Simulation summary

Q: What does DFT-HSE06 give for a near-interface carbon interstitial in SiO2/4H-SiC(1-100) (1.0 Å into the amorphous SiO2 from interface 1, bonded to 1 C + 1 O at charge +2, bonded to 1 O at charge -2) (remark: one site in one model; includes a wider rearrangement of the stack; its rebonding leaves an atom further out short of a bond; this method missed its lab check)?
A: The vertical charge transition level (charge 0 to -1) above the valence-band maximum of 4H-SiC is 3.69 eV, the ionic relaxation energy in charge state -1 after a vertical transition from charge state 0 is 0.92 eV, the vertical charge transition level (charge -1 to 0) above the valence-band maximum of 4H-SiC is 1.26 eV, the ionic relaxation energy in charge state 0 after a vertical transition from charge state -1 is 1.52 eV and the mass-weighted distortion ΔQ (0/-1) is 2.0 amu^½ Å.

Task: estimate the DFT-HSE06 result for carbon substituted for silicon near the interface of Al2O3 with the (0001) face of 4H-SiC (0.6 Å into the 4H-SiC from interface 2, the C face, (000-1), of 4H-SiC against Al2O3, at a site bonded to 4 C) (remark: one site in one model; a metastable level; includes a wider rearrangement of the stack; this method missed its lab check; includes rebonding).
Answer: vertical charge transition level (charge +1 to 0) above the valence-band maximum of 4H-SiC 3.01 eV, ionic relaxation energy in charge state 0 after a vertical transition from charge state +1 1.27 eV, vertical charge transition level (charge 0 to +1) above the valence-band maximum of 4H-SiC 0.74 eV, ionic relaxation energy in charge state +1 after a vertical transition from charge state 0 1.00 eV and mass-weighted distortion ΔQ (+1/0) 4.1 amu^½ Å